Crystal; Space group; Functional; Result
Cs5RbF6; C2/m, no. 12; r2SCAN; "electron effective mass m_n* (density of states) 0.43 mₑ; N_c at room temperature 7.1e+18 cm^-3; ΔE to next CB 1.02 eV; hole effective mass m_h* 2.7 mₑ; effective hole mass for density of states calculations 8.4 mₑ; N_v at room temperature 6.2e+20 cm^-3"
Ba4CaMo3O12; Immm, no. 71; r²SCAN+U; "electron effective mass m_n* (density of states) 1.4 mₑ; N_c at room temperature 4.3e+19 cm^-3; energy difference from the first conduction band to the next with the same spin 0.13 eV; hole effective mass m_h* 3.9 mₑ; effective hole mass for density of states calculations 4.7 mₑ; N_v at room temperature 2.5e+20 cm^-3"
Sr2GaTaO6; C2/m, no. 12; r2SCAN; "electron effective mass m_n* (density of states) 2.4 mₑ; N_c at room temperature 9.2e+19 cm^-3; ΔE to next CB 0.00 eV; hole effective mass m_h* 1.9 mₑ; effective hole mass for density of states calculations 5.2 mₑ; N_v at room temperature 2.9e+20 cm^-3"
Li2H2Te; Immm, no. 71; r2SCAN; "electron effective mass m_n* (density of states) 0.73 mₑ; N_c at room temperature 1.6e+19 cm^-3; ΔE to next CB 0.96 eV; hole effective mass m_h* 1.0 mₑ; effective hole mass for density of states calculations 1.4 mₑ; N_v at room temperature 4.2e+19 cm^-3"
half-Heusler LiGaSi; -; r2SCAN; "electron effective mass m_n* (density of states) 0.97 mₑ; N_c at room temperature 2.4e+19 cm^-3; ΔE to next CB 0.51 eV; hole effective mass m_h* 0.17 mₑ; effective hole mass for density of states calculations 0.89 mₑ; N_v at room temperature 2.1e+19 cm^-3"
Ag2PdF4; P21/c; r2SCAN; "electron effective mass m_n* (density of states) 2.5 mₑ; N_c at room temperature 9.8e+19 cm^-3; ΔE to next CB 0.26 eV; hole effective mass m_h* 2.2 mₑ; effective hole mass for density of states calculations 2.1 mₑ; N_v at room temperature 7.8e+19 cm^-3"
Rb3TlO3; P21/c, no. 14; r2SCAN; "electron effective mass m_n* (density of states) 0.48 mₑ; N_c at room temperature 8.4e+18 cm^-3; ΔE to next CB 0.80 eV; hole effective mass m_h* 35 mₑ; effective hole mass for density of states calculations 21 mₑ; N_v at room temperature 2.4e+21 cm^-3"
TiSnF6; C2/c, no. 15; r2SCAN; "electron effective mass m_n* (density of states) 14 mₑ; N_c at room temperature 1.3e+21 cm^-3; ΔE to next CB 0.00 eV; hole effective mass m_h* 1.7 mₑ; effective hole mass for density of states calculations 2.7 mₑ; N_v at room temperature 1.1e+20 cm^-3"